crystal	case	method	remark	result
the reaction Al(CH3)2* + CuCl* → Al(CH3)2Cl* + Cu* on Al-terminated θ-CuAl2(001)	-	harmonic transition-state theory on r2SCAN+rVV10//rev-vdW-DF2	the same calculation in rev-vdW-DF2 missed its lab check on barriers; the saddle is only one stage's, and another may be higher; a lower minimum lies just before the saddle; DFT didn't follow the whole path	log10 k_fwd (s⁻¹ per site, unit coverages) at 200 °C 12.2; log10 k_fwd (s⁻¹ per site, unit coverages) at 300 °C 12.5; log10 k_fwd (s⁻¹ per site, unit coverages) at 400 °C 12.7
Al–Br scission (Al(N(CH3)2)Br2* → Al(N(CH3)2)Br* + Br*) on the Al termination of γ-TiAl(110)	-	harmonic transition-state theory on RPBE//rev-vdW-DF2	-	log10(k1/s⁻¹), forward step, T = 200 °C 11.1; log10(k1/s⁻¹), forward step, T = 300 °C 11.4; log10(k1/s⁻¹), forward step, T = 400 °C 11.6; log10 of the reverse rate constant in s⁻¹ at 300 °C, per site at unit coverages 10.9; log10 of the probability of reaction per surface impingement from the gas at 300 °C 0.0
reaction dmbd* + O* → CH3C(CH)C(CH2)CH3* + OH* on Ru(10-15)	dmbd: 2,3-dimethylbutadiene	harmonic transition-state theory on RPBE//rev-vdW-DF2	-	log10 k_fwd (s⁻¹ per site, unit coverages) at 200 °C -8.2; log10 k_fwd (s⁻¹ per site, unit coverages) at 300 °C -4.6; log10 k_fwd (s⁻¹ per site, unit coverages) at 400 °C -2.1; log10 of the reverse rate constant in s⁻¹ at 300 °C, per site at unit coverages 1.7
*CH3OH → *CH3O + *H on Ir(111) predosed with fluorine to 13.6 atoms nm⁻²	1.03 nm² cell	harmonic transition-state theory on r2SCAN+rVV10//rev-vdW-DF2	the same calculation in rev-vdW-DF2 missed its lab check on clean surfaces' barriers	log10(k1/s⁻¹), forward step, T = 200 °C -4.7; log10(k1/s⁻¹), forward step, T = 300 °C -1.5; log10(k1/s⁻¹), forward step, T = 400 °C 0.8; log10 of the reverse rate constant in s⁻¹ at 300 °C, per site at unit coverages 8.4
Rh(CO)(a) → Rh(a) + CO(a) step on the Rh(111) slab with a pre-existing O adlayer of 7.9 atoms per nm²	1.01 nm² cell	harmonic transition-state theory on rev-vdW-DF2	this method missed its lab check on clean surfaces' barriers; the layer rearranges into a higher form than its reference, and a lower one may exist; the search may have missed a lower arrangement of the layer	log10(k1/s⁻¹), forward step, T = 200 °C 5.2; log10(k1/s⁻¹), forward step, T = 300 °C 6.5; log10(k1/s⁻¹), forward step, T = 400 °C 7.5; log10 of the reverse rate constant in s⁻¹ at 300 °C, per site at unit coverages 6.0
loss of one Cl atom from adsorbed SiCl2I to the surface, forming SiClI* and Cl*, on Si-terminated TiSi2 (C54) (111)	-	harmonic transition-state theory on RPBE//rev-vdW-DF2	-	log10(k1/s⁻¹), forward step, T = 200 °C 10.4; log10(k1/s⁻¹), forward step, T = 300 °C 10.8; log10(k1/s⁻¹), forward step, T = 400 °C 11.1; log10 of the reverse rate constant in s⁻¹ at 300 °C, per site at unit coverages 11.5
*MoCl4 → *MoCl3 + *Cl on Mo(110) predosed with silicon to 10.7 atoms nm⁻²	1.12 nm² cell	harmonic transition-state theory on r2SCAN+rVV10//rev-vdW-DF2	the same calculation in rev-vdW-DF2 missed its lab check on clean surfaces' barriers; may be too fast, as any rise to the separated fragments isn't counted	log10(k1/s⁻¹), forward step, T = 200 °C 10.7; log10(k1/s⁻¹), forward step, T = 300 °C 11.0; log10(k1/s⁻¹), forward step, T = 400 °C 11.2; log10 of the probability of reaction per surface impingement from the gas at 300 °C 0.0
elementary step Al(C2H5)2* + ScI3* → Al(C2H5)2I* + ScI2* on Al/Sc-terminated Al3Sc(111)	-	harmonic transition-state theory on r2SCAN+rVV10//rev-vdW-DF2	the same calculation in rev-vdW-DF2 missed its lab check on barriers; a lower path, on which other bonds change too, may exist	log10 k_fwd (s⁻¹ per site, unit coverages) at 200 °C -1.3; log10 k_fwd (s⁻¹ per site, unit coverages) at 300 °C 1.1; log10 k_fwd (s⁻¹ per site, unit coverages) at 400 °C 2.7
MoCl5* + SiH3* → MoCl4* + SiH3Cl* on Mo3Si(110) (Si termination)	-	harmonic transition-state theory on r2SCAN+rVV10//rev-vdW-DF2	the same calculation in rev-vdW-DF2 missed its lab check on barriers; close to its periodic image, so may depend on the cell's size	log10 k_fwd (s⁻¹ per site, unit coverages) at 200 °C -0.9; log10 k_fwd (s⁻¹ per site, unit coverages) at 300 °C 1.5; log10 k_fwd (s⁻¹ per site, unit coverages) at 400 °C 3.1; log10 of the reverse rate constant in s⁻¹ at 300 °C, per site at unit coverages -1.0
CHCC* → CCC* + H* on Ni/Si-terminated NiSi(111)	-	harmonic transition-state theory on RPBE//rev-vdW-DF2	-	log10(k1/s⁻¹), forward step, T = 200 °C -4.7; log10(k1/s⁻¹), forward step, T = 300 °C -1.5; log10(k1/s⁻¹), forward step, T = 400 °C 0.8; log10 of the reverse rate constant in s⁻¹ at 300 °C, per site at unit coverages 3.5
MoOCl3* → MoCl3* + O* on the Si-terminated tetragonal MoSi2(112) surface	-	harmonic transition-state theory on r2SCAN+rVV10//rev-vdW-DF2	the same calculation in rev-vdW-DF2 missed its lab check on barriers; the saddle has no imaginary mode on a rigid slab; it probably has a faster way to split	log10(k1/s⁻¹), forward step, T = 200 °C 5.3; log10(k1/s⁻¹), forward step, T = 300 °C 6.6; log10(k1/s⁻¹), forward step, T = 400 °C 7.6; log10 of the reverse rate constant in s⁻¹ at 300 °C, per site at unit coverages -3.5; log10 of the probability of reaction per surface impingement from the gas at 300 °C 0.0
*SiF2CH3 → *CH3 + *SiF2 on the Si-terminated (111) facet of NiSi2	-	harmonic transition-state theory on r2SCAN+rVV10//rev-vdW-DF2	the same calculation in rev-vdW-DF2 missed its lab check on barriers	log10(k1/s⁻¹), forward step, T = 200 °C -4.7; log10(k1/s⁻¹), forward step, T = 300 °C -1.8; log10(k1/s⁻¹), forward step, T = 400 °C 0.3; log10 of the reverse rate constant in s⁻¹ at 300 °C, per site at unit coverages 0.8